DFT results

Compound  Symmetry  Case  Theory  Remark  CQ(⁹¹Zr) [MHz]  Voronoi spin population of the atom [electrons]
monoclinic zirconium dioxide  #14  complex formed by substitutional lanthanum on the zirconium site and substitutional aluminum on the zirconium site (La(Zr)–Al(Zr)), charge -1, spin 1/2, about C1 symmetry, nucleus: Zr with 7 O at 2.02 to 2.34 Å, 3.62 Å from the atom with the most spin  r²SCAN on HSE06 geometries  this charge is never the stable one  -28.4  -0.002